formula	system	method	remark	result
CH3CCH3(a) → CH3CCH2(a) + H(a) on the W(110) facet	-	optB88-vdW//rev-vdW-DF2	the same calculation in rev-vdW-DF2 missed its lab check	energy barrier for the surface reaction from the adsorbed initial state 0.05 eV
single Co adatom on the Os(0001) surface	-	transition-state theory on PBEsol with r²SCAN+rVV10's prefactor	the same calculation in r2SCAN+rVV10 missed its lab check on barriers	per-path rate constant for hopping in the lowest-barrier direction at 25 °C 740000 s⁻¹; per-path rate constant for hopping in the lowest-barrier direction at 100 °C 1.6e+07 s⁻¹; per-path rate constant for hopping in the lowest-barrier direction at 250 °C 5.2e+08 s⁻¹; per-path rate constant for hopping in the lowest-barrier direction at 400 °C 3.6e+09 s⁻¹
amorphous HfO2 with 6.7 OH per nm²	reaction SiMe3(NMe2) → SiMe3* + NMe2* (with further changes of bonds; SiMe3(NMe2) = (dimethylamino)trimethylsilane), 1.19 nm² cell	ωB97M-V//r²SCAN+rVV10	not checked against measurements; one patch of a glass that a learned potential made; other bonds change too	reaction energy with the products still adsorbed and the surface annealed, referenced to the separated reactants -1.46 eV
wurtzite gallium mononitride	V_Ga-mediated La_Ga diffusion, path: the lowest for long-range travel within one plane, charge -3	hybrid DFT (HSE06)	a rival form or path lies close; not checked against measurements	lowest principal component of the activation elastic dipole tensor, transition state minus the orientation average of the ground state (positive if the crystal expands) -4.7 eV; intermediate principal value of the saddle-point elastic dipole tensor relative to the orientation-averaged ground state (positive = expansive) 2.7 eV; maximum eigenvalue of the elastic dipole difference P_saddle − ⟨Pgs⟩, with ⟨ ⟩ the average over orientations (positive = expansive) 12.3 eV